Simulation summary

| crystal | space group | case | functional | remark | overall reaction energy per atom removed [eV] |
|---|---|---|---|---|---|
| fluorinated (-111) surface of monoclinic HfO<sub>2</sub> with 18.3 F atoms per nm² | - | reaction Hf* + 4 F* + 3 H(Me2amd)(g) → Hf vacancy + HfF(Me2amd)3(g) + 3 HF(g) (Me2amd = N,N'-dimethylacetamidinate) at a top Hf atom (originally bonded to 6 F; already out on the surface, 6.3 Å from its lattice site), surface: rebuilt, cell area: 1.31 nm² | rev-vdW-DF2//r2SCAN+rVV10 | r2SCAN+rVV10 missed its lab check on which materials etch; the surface has many rebuilt forms, and lower ones may exist; the surface is metastable, as it has a lower form | 3.33 |
| GaF<sub>3</sub> bulk | R-3c | etch reaction GaF3(s) + 3 NH3(g) → Ga(NH2)3(g) + 3 HF(g) | ωB97M-V//r2SCAN+rVV10 | only r2SCAN+rVV10 has a lab check's verdict | 4.06 |
| HfF4(100) | - | reaction Hf* + 4 F* + 4 H2O(g) → Hf vacancy + Hf(OH)4(g) + 4 HF(g) at a top Hf atom (originally bonded to 6 F), 1.52 nm² cell | ωB97M-V//r2SCAN+rVV10 | r2SCAN+rVV10 missed its lab check on which materials etch | 5.80 |
| (0001) surface of fluorinated α-Al<sub>2</sub>O<sub>3</sub>, 10.2 F atoms/nm² | - | reaction Al* + 3 F* + 2 CH3COOH(g) → Al vacancy + AlF(CH3COO)2(g) + 2 HF(g) at a top Al atom (originally bonded to 3 F and 3 O), surface: rebuilt, cell area: 1.37 nm² | HSE06-D3(BJ)//r2SCAN+rVV10 | r2SCAN+rVV10 missed its lab check on which materials etch; the surface has many rebuilt forms, and lower ones may exist | 4.12 |